First-principles data

As1 Fe1 Ni1 O5 in No. 74
functional: r²SCAN
calculated direct band gap: 0.85 eV

KFeF4 in Cmcm
functional: HSE06
calculated direct band gap: 4.96 eV
theoretical density: 3.03 g/cm^3
energy above the convex hull of competing phases: -23 meV per atom

SmSCl in Pmmn
functional: HSE06
remark: 4f levels left out
calculated direct band gap: 3.59 eV

Mn1 Te3 Th1 in No. 63
functional: HSE06
calculated direct band gap: 1.04 eV

As2 Ba4 O1 in No. 64
functional: r²SCANh
calculated direct band gap: 1.55 eV
theoretical density: 5.14 g/cm^3
energy above the convex hull of competing phases: -23 meV per atom

Br6 Na2 Sn1 in No. 162
functional: HSE06
calculated direct band gap: 2.73 eV

O6 Pa2 Sr1 in No. 62
functional: r²SCAN
calculated direct band gap: 3.43 eV

Cs2Pt3S4 in Fmmm
functional: PBE
calculated direct band gap: 1.70 eV

Cd1 Cs2 Ru1 Te4 in No. 121
functional: HSE06
calculated direct band gap: 0.84 eV

layered LiRhO2 in No. 166
functional: PBE
calculated direct band gap: 1.38 eV

B2 C2 Mg1 in No. 164
functional: r²SCANh
calculated direct band gap: 4.06 eV
theoretical density: 3.17 g/cm^3
energy above the convex hull of competing phases: 202 meV per atom

Hg1 Se2 Sr1 in No. 62
functional: HSE06
calculated direct band gap: 2.38 eV